Calculated properties

| compound | space group | case | theory | result |
|---|---|---|---|---|
| GaAlBP3 | P3m1 | neutral B-on-P antisite (site 2 of 6), 48-atom cell | r2SCAN+D3(BJ)-ATM | calculated E_gap (HOMO-LUMO) 0.000 eV |
| cubic H₆Li₂Pt | Fm3̄m | Fe-for-Pt substitution, 1 in 8 | r2SCAN+SOC | calculated E_gap (HOMO-LUMO) 0.000 eV |
| WMo3S6Te2 | P3m1 | Re substituting for Mo (site 1 of 3), 1 in 9 | HSE06 hybrid DFT | calculated E_gap (HOMO-LUMO) 0.000 eV |
| monoclinic As₂In₅P₂Sb | Cm | - | OFR2 | calculated E_gap (HOMO-LUMO) 0.060 eV |
| trigonal MgS₂Te₂Zn₃ | P3m1 | Al-for-Mg substitution (next to 3 S and 1 Te), 1 in 6 | HSE06 hybrid DFT | calculated E_gap (HOMO-LUMO) 0.000 eV |
| hexagonal AgBaBi | P6₃/mmc | - | WC | calculated E_gap (HOMO-LUMO) 0.000 eV |
| monoclinic BaO₈V₃ | P2₁/m | Sr-for-Ba substitution, 1 in 4 | PBE0 | calculated E_gap (HOMO-LUMO) 3.553 eV; M_tot per cell 4 μB; highest spin moment of any atom 0.766 μB |
| orthorhombic ordered In₀.₄Ga₀.₆Sb | F222 | - | r2SCAN meta-GGA | calculated E_gap (HOMO-LUMO) 0.114 eV |
| hexagonal CuKS | P6₃/mmc | Ba-for-K substitution, 1 in 8 | DD-RSH-CAM | calculated E_gap (HOMO-LUMO) 0.000 eV |
| tetragonal CdCs₂MgP₂ | P4̄m2 | neutral P vacancy, 24-atom cell | DD-r2SCANH | calculated E_gap (HOMO-LUMO) 0.000 eV |
| Zn2SnGeAs4 | I-4 | Pb substituting for Sn, 1 in 5 | rev-vdW-DF2 | calculated E_gap (HOMO-LUMO) 0.000 eV |
| Ba3NiGe2O8 | P-3m1 | N substituting for O (5-fold site), 1 in 16 | HSE06 hybrid DFT | calculated E_gap (HOMO-LUMO) 1.657 eV; M_tot per cell 5 μB; highest spin moment of any atom 1.787 μB |
| trigonal HfSe₈TiZr₂ | P3m1 | P-for-Se substitution (site 7 of 8), 1 in 32 | r2SCAN+D3(BJ) | calculated E_gap (HOMO-LUMO) 0.000 eV |
| SrHfO3 | Cmcm | Ir substituting for Sr (4-fold site), 1 in 8 | GGA-PBEsol | calculated E_gap (HOMO-LUMO) 0.550 eV |
| monoclinic Cu₂S₂Se₂SiZn | C2 | Ni-for-Cu substitution, 1 in 8 | HISS | calculated E_gap (HOMO-LUMO) 2.348 eV; M_tot per cell 1 μB; highest spin moment of any atom 0.912 μB |
| In3Ga5N8 | Cm | neutral Ga vacancy (site 3 of 3), 32-atom cell | WC | calculated E_gap (HOMO-LUMO) 0.000 eV |
| tetragonal As₃Ga₂In₂P | P4̄m2 | neutral In vacancy, 32-atom cell | DFT-LDA | calculated E_gap (HOMO-LUMO) 0.000 eV |
| orthorhombic N₇Sc₆Y | Immm | C-for-N substitution (site 2 of 4), 7.14% C | GAM | calculated E_gap (HOMO-LUMO) 0.000 eV |
| trigonal B₃GaN₃P | P3m1 | S-for-N substitution (next to 1 B), 16.7% S | GGA-PBEsol | calculated E_gap (HOMO-LUMO) 0.000 eV |
| trigonal AsGa₂In₄Sb₅ | P3m1 | - | GGA-PBEsol | calculated E_gap (HOMO-LUMO) 0.000 eV |
| tetragonal AlB₂Rh₅Sc₂ | P4/mbm | C-for-B substitution, 1 in 8 | GGA-PBEsol | calculated E_gap (HOMO-LUMO) 0.000 eV |
| monoclinic Ca₂LaNbO₆ | Pc | P-for-O substitution (site 6 of 6), 1 in 24 | r2SCAN meta-GGA | calculated E_gap (HOMO-LUMO) 0.999 eV |
| trigonal In₈SSe₄Te₃ | P3m1 | Bi-for-Se substitution (site 3 of 4), 1 in 12 | rVV10 | calculated E_gap (HOMO-LUMO) 0.000 eV |
| GaAlSe3 | R3c | - | WC | calculated E_gap (HOMO-LUMO) 0.141 eV |